HSE06@PBE predicts that BN (F-43m) has a calculated Eg of 5.86 eV. In the lab, BN (F-43m) shows a band gap of 6.0 eV (cubic, uncertainty 0.5 eV, X-ray emission spectra).